{"formula": "a (001) superlattice of rutile TiO2 and SnO2", "case": "2 and 2 cation planes in turn, stress-free, space group P-421m, the ideal rutile cell's axes a ≤ b", "xc": "GGA-PBEsol", "remark": "the same calculation in r2SCAN+rVV10 missed its lab check; undoped rutile TiO2 comes out much too soft", "soft-mode frequency along a [cm-1]": 85, "soft-mode frequency along b [cm-1]": 85, "soft-mode frequency along c [cm-1]": 339, "soft-mode share of the ionic permittivity along a": 0.66, "soft-mode share of the ionic permittivity along b": 0.66, "soft-mode share of the ionic permittivity along c": 0.45}
{"formula": "Sr4Ti3O10 in the Ruddlesden-Popper structure", "case": "(001) film at 0% biaxial strain, space group Cmce, the ideal Ruddlesden-Popper cell's axes a ≤ b", "xc": "GGA-PBEsol", "remark": "the same calculation in r2SCAN+rVV10 missed its lab check; r2SCAN+rVV10 missed a lab check of how strain shifts anatase's soft mode", "soft-mode frequency along a [cm-1]": 40, "soft-mode frequency along b [cm-1]": 40, "soft-mode frequency along c [cm-1]": 175, "soft-mode share of the ionic permittivity along a": 0.49, "soft-mode share of the ionic permittivity along b": 0.49, "soft-mode share of the ionic permittivity along c": 0.32}
{"formula": "anatase TiO2:Bi,Ta (1 Bi and 1 Ta at Ti sites, 8-formula-unit cell)", "case": "most stable configuration found, fully relaxed cell, P1 symmetry, ideal anatase axes with a ≤ b", "xc": "GGA-PBEsol", "remark": "the same calculation in r2SCAN+rVV10 missed its lab check; the cell is polar, so this may be a frozen ferroelectric's response", "soft-mode frequency along a [cm-1]": 126, "soft-mode frequency along b [cm-1]": 237, "soft-mode frequency along c [cm-1]": 223, "soft-mode share of the ionic permittivity along a": 0.14, "soft-mode share of the ionic permittivity along b": 0.10, "soft-mode share of the ionic permittivity along c": 0.11}
{"formula": "perovskite-type BaZrO3", "case": "(110) film at +2% biaxial strain, space group Ibam, pseudocubic axes a ≤ b", "xc": "r²SCAN+rVV10", "remark": "this method missed its lab check; r2SCAN+rVV10 missed a lab check of how strain shifts anatase's soft mode", "soft-mode frequency along a [cm-1]": 91, "soft-mode frequency along b [cm-1]": 91, "soft-mode frequency along c [cm-1]": 94, "soft-mode share of the ionic permittivity along a": 0.34, "soft-mode share of the ionic permittivity along b": 0.34, "soft-mode share of the ionic permittivity along c": 0.69}
{"formula": "perovskite-type BaTiO3", "case": "(111) film, 0% epitaxial strain, R3m structure, pseudocubic cell with a ≤ b ≤ c", "xc": "LDA", "remark": "the same calculation in r2SCAN+rVV10 missed its lab check; functionals give different space groups; the cell is polar, so this may be a frozen ferroelectric's response; r2SCAN+rVV10 missed a lab check of how strain shifts anatase's soft mode", "soft-mode frequency along a [cm-1]": 152, "soft-mode frequency along b [cm-1]": 152, "soft-mode frequency along c [cm-1]": 152, "soft-mode share of the ionic permittivity along a": 0.87, "soft-mode share of the ionic permittivity along b": 0.13, "soft-mode share of the ionic permittivity along c": 0.18}
{"formula": "TiO2 in its rutile form", "case": "(001) thin film, -3% in-plane biaxial strain, P42/mnm structure, parent rutile axes a ≤ b", "xc": "GGA-PBEsol", "remark": "the same calculation in r2SCAN+rVV10 missed its lab check; r2SCAN+rVV10 missed a lab check of how strain shifts anatase's soft mode; undoped rutile TiO2 comes out much too soft", "soft-mode frequency along a [cm-1]": 128, "soft-mode frequency along b [cm-1]": 128, "soft-mode frequency along c [cm-1]": 115, "soft-mode share of the ionic permittivity along a": 0.96, "soft-mode share of the ionic permittivity along b": 0.96, "soft-mode share of the ionic permittivity along c": 1}
{"formula": "SrTiO3/CaZrO3 superlattice (perovskite structure, (110) orientation)", "case": "1 and 1 cation planes in turn, stress-free, space group Ccc2, pseudocubic axes a ≤ b", "xc": "GGA-PBEsol", "remark": "the same calculation in r2SCAN+rVV10 missed its lab check; the cell is polar, so this may be a frozen ferroelectric's response; omits the quantum motion that keeps real SrTiO3 non-polar", "soft-mode frequency along a [cm-1]": 81, "soft-mode frequency along b [cm-1]": 81, "soft-mode frequency along c [cm-1]": 121, "soft-mode share of the ionic permittivity along a": 0.15, "soft-mode share of the ionic permittivity along b": 0.15, "soft-mode share of the ionic permittivity along c": 0.13}
{"formula": "B-substituted rutile TiO2 (16-f.u. supercell, 2 B_Ti, 1 oxygen vacancy)", "case": "space group P1, lowest-energy configuration sampled, fully relaxed at zero pressure, a ≤ b in the parent rutile frame", "xc": "GGA-PBEsol", "remark": "the same calculation in r2SCAN+rVV10 missed its lab check; the cell is polar, so this may be a frozen ferroelectric's response; undoped rutile TiO2 comes out much too soft", "soft-mode frequency along a [cm-1]": 80, "soft-mode frequency along b [cm-1]": 80, "soft-mode frequency along c [cm-1]": 99, "soft-mode share of the ionic permittivity along a": 0.13, "soft-mode share of the ionic permittivity along b": 0.27, "soft-mode share of the ionic permittivity along c": 0.14}
{"formula": "anatase TiO2 with 1 La for Ti and 1 F for O in 8 formula units", "case": "lowest arrangement found, stress-free, space group Cm, the ideal anatase cell's axes a ≤ b", "xc": "r²SCAN+rVV10", "remark": "this method missed its lab check; functionals give different space groups; the cell is polar, so this may be a frozen ferroelectric's response", "soft-mode frequency along a [cm-1]": 142, "soft-mode frequency along b [cm-1]": 28, "soft-mode frequency along c [cm-1]": 243, "soft-mode share of the ionic permittivity along a": 0.11, "soft-mode share of the ionic permittivity along b": 0.11, "soft-mode share of the ionic permittivity along c": 0.16}
{"formula": "perovskite-type SrTiO3", "case": "(110) film at -3% biaxial strain, space group Imma, pseudocubic axes a ≤ b", "xc": "LDA", "remark": "the same calculation in r2SCAN+rVV10 missed its lab check; functionals disagree on whether it's polar; r2SCAN+rVV10 missed a lab check of how strain shifts anatase's soft mode; omits the quantum motion that keeps real SrTiO3 non-polar", "soft-mode frequency along a [cm-1]": 66, "soft-mode frequency along b [cm-1]": 66, "soft-mode frequency along c [cm-1]": 175, "soft-mode share of the ionic permittivity along a": 0.52, "soft-mode share of the ionic permittivity along b": 0.59, "soft-mode share of the ionic permittivity along c": 0.43}
{"formula": "perovskite-type SrTiO3", "case": "(111) film clamped to the lattice of LaNiO3, space group C2/m, pseudocubic axes a ≤ b ≤ c", "xc": "GGA-PBEsol", "remark": "the same calculation in r2SCAN+rVV10 missed its lab check; r2SCAN+rVV10 missed a lab check of how strain shifts anatase's soft mode; omits the quantum motion that keeps real SrTiO3 non-polar", "soft-mode frequency along a [cm-1]": 67, "soft-mode frequency along b [cm-1]": 67, "soft-mode frequency along c [cm-1]": 67, "soft-mode share of the ionic permittivity along a": 0.62, "soft-mode share of the ionic permittivity along b": 0.50, "soft-mode share of the ionic permittivity along c": 0.50}
{"formula": "perovskite CaHfO3", "case": "stress-free, space group Pnma, pseudocubic axes a ≤ b ≤ c", "xc": "GGA-PBEsol", "remark": "the same calculation in r2SCAN+rVV10 missed its lab check", "soft-mode frequency along a [cm-1]": 84, "soft-mode frequency along b [cm-1]": 181, "soft-mode frequency along c [cm-1]": 181, "soft-mode share of the ionic permittivity along a": 0.28, "soft-mode share of the ionic permittivity along b": 0.27, "soft-mode share of the ionic permittivity along c": 0.27}
{"formula": "rutile-based superlattice of TiO2 and GeO2 layered parallel to the (001) plane", "case": "period of 3 + 1 cation planes, relaxed to zero stress, Amm2 symmetry, axes referred to ideal rutile with a ≤ b", "xc": "LDA", "remark": "the same calculation in r2SCAN+rVV10 missed its lab check; the cell is polar, so this may be a frozen ferroelectric's response; undoped rutile TiO2 comes out much too soft", "soft-mode frequency along a [cm-1]": 136, "soft-mode frequency along b [cm-1]": 136, "soft-mode frequency along c [cm-1]": 123, "soft-mode share of the ionic permittivity along a": 0.30, "soft-mode share of the ionic permittivity along b": 0.30, "soft-mode share of the ionic permittivity along c": 0.58}
{"formula": "rutile cell of 8 TiO2 formula units in which 2 La and 1 W occupy Ti sites", "case": "space group P1, lowest-energy configuration sampled, fully relaxed at zero pressure, a ≤ b in the parent rutile frame", "xc": "GGA-PBEsol", "remark": "the same calculation in r2SCAN+rVV10 missed its lab check; the rutile cell is partly reconstructed; undoped rutile TiO2 comes out much too soft", "soft-mode frequency along a [cm-1]": 157, "soft-mode frequency along b [cm-1]": 141, "soft-mode frequency along c [cm-1]": 386, "soft-mode share of the ionic permittivity along a": 0.29, "soft-mode share of the ionic permittivity along b": 0.13, "soft-mode share of the ionic permittivity along c": 0.08}
{"formula": "rutile TiO2 with 1 Ca for Ti and 2 F for O in 16 formula units", "case": "lowest arrangement found, stress-free, space group P1, the ideal rutile cell's axes a ≤ b", "xc": "GGA-PBEsol", "remark": "the same calculation in r2SCAN+rVV10 missed its lab check; the rutile cell can't hold a distortion that may lower it; undoped rutile TiO2 comes out much too soft", "soft-mode frequency along a [cm-1]": 56, "soft-mode frequency along b [cm-1]": 56, "soft-mode frequency along c [cm-1]": 59, "soft-mode share of the ionic permittivity along a": 0.25, "soft-mode share of the ionic permittivity along b": 0.32, "soft-mode share of the ionic permittivity along c": 0.30}
{"formula": "TiO2:La (rutile, 4 La_Ti + 2 V_O in 8 f.u.)", "case": "lowest arrangement found, stress-free, space group Cc, the ideal rutile cell's axes a ≤ b", "xc": "LDA", "remark": "the same calculation in r2SCAN+rVV10 missed its lab check; the rutile cell is probably only metastable; the rutile cell is partly reconstructed; undoped rutile TiO2 comes out much too soft", "soft-mode frequency along a [cm-1]": 127, "soft-mode frequency along b [cm-1]": 127, "soft-mode frequency along c [cm-1]": 146, "soft-mode share of the ionic permittivity along a": 0.17, "soft-mode share of the ionic permittivity along b": 0.17, "soft-mode share of the ionic permittivity along c": 0.14}